First-principles data

GaNCl [C2/m]; r2SCAN+rVV10 (remark: doubtful); average electron effective mass 0.62 m_0
cubic ScPb2TaO6 [Fm-3m]; DFT-r2SCAN; average electron effective mass 0.29 m_0
cubic BaSrZrTiO6 [F-43m, cubic], uniaxial strain ε = +1.5% along [001]; DFT-r2SCAN; average electron effective mass 0.66 m_0
monoclinic C7H5P [Pc, monoclinic], uniaxial strain ε = +1% along [010]; rVV10; average electron effective mass 2.10 m_0
tetragonal Sn4GeTe5 [I4, tetragonal]; DFT-PBEsol (remark: doubtful: the gap is so narrow that the bands may be inverted); average electron effective mass 0.11 m_0
hexagonal BaCaNH [P63mc, hexagonal], uniaxial strain ε = +2.4% along [0001]; DFT-PBEsol (remark: doubtful: two programs disagree under PBEsol); average electron effective mass 3.80 m_0
tetragonal hafnium disulphide [P42/nmc, tetragonal]; r2SCAN+rVV10; average electron effective mass 0.47 m_0
tetragonal CsMg4SbAs2 [P4/mmm, tetragonal], (100)-plane biaxial strain: +2%, cell clamped out of plane; DFT-PBEsol; average electron effective mass 0.17 m_0
monoclinic Mg3BeZn2S6 [Cm, monoclinic]; DFT-PBEsol; average electron effective mass 0.24 m_0
orthorhombic LiLa2O3H [Immm, orthorhombic], +4.5% shear, axes [100] and [010]; DFT-r2SCAN; average electron effective mass 0.67 m_0
trigonal TlNiAlF6 [P312, trigonal], biaxially strained by +2.4% in the (0001) plane; DFT-PBEsol; average electron effective mass 5.00 m_0
rhombohedral Bi2S2Se [R3m, rhombohedral]; rev-vdW-DF2 (remark: doubtful); average electron effective mass 0.18 m_0